First-principles data

Within r²SCAN, RhAl (No. 221) (in tension along [110], other stresses relaxed) (remark: past the first instability in r2SCAN) is found to have a length of the most stretched Rh–Al bond at 25% tensile strain of 3.007 angstrom, a length of the most stretched Rh–Al bond at 27.5% tensile strain of 3.054 angstrom and a length of the most stretched Rh–Al bond at 30% tensile strain of 3.103 angstrom.